Simulation summary

* m-HfO2, Ir substitutional on Hf (IrHf), charge +2, spin 3/2, about C1 symmetry, nucleus: O with 1 Ir at 1.99 Å and 3 Hf at 2.21 to 2.40 Å, 1.99 Å from the atom with the most spin: hybrid DFT (HSE06) (remark: the ground state is unsure) principal ¹⁷O hyperfine value (smallest in size) 4.06 MHz, principal ¹⁷O hyperfine value (middle in size) -4.63 MHz, principal ¹⁷O hyperfine value (largest in size) -13.1 MHz, core-polarization part of the isotropic ¹⁷O hyperfine coupling 5.56 MHz